Y3IrO6 [R-3] was studied in DFT (r2SCAN), where its largest phonon frequency in the Brillouin zone equals 652 cm-1, its highest zone-center longitudinal optical phonon frequency equals 647 cm-1, its phonon band center equals 330 cm-1, its TD derived from the average phonon frequency equals 633 K, its largest gap in the vibrational density of states (VDOS) equals 18 cm-1 and its vibrational zero-point energy equals 61.4 meV atom⁻¹.

NiFeGaO4 [Imma] was studied in r2SCAN+U, where its average on-site harmonic force constant for nickel equals 245 N/m, its average on-site harmonic force constant for iron equals 304 N/m, its average on-site harmonic force constant for gallium equals 266 N/m and its average on-site harmonic force constant for oxygen equals 219 N/m.